Computed values

We ran r²SCAN on PdF3 in P321 and found that its density of states within about 0.4 eV of the Fermi level is 0.346 states/eV per atom.